When a Ga atom (neighbours O at 1.86, 1.92, 1.93 and 2.20 Å; H at 1.59 Å; nearest metal Zn at 2.94 Å; 1.59 Å from the defect) at interstitial H (charge -1; as H on metal; nearest metals Ga at 1.6 Å, Zn at 2.3 Å, Zn at 2.5 Å, In at 3.1 Å and Ga at 3.1 Å) in a-InGaZnO$_{4}$ cooled at a rate of 270 × 10¹² K/s is calculated with LAK on r2SCAN geometries (remark: such values missed their lab check; a learned potential made the glass; usually not the lowest form at this charge), the ⁷¹Ga QCC (C_Q) is -25.9 MHz and the quadrupolar asymmetry parameter η$_{Q}$ is 0.53.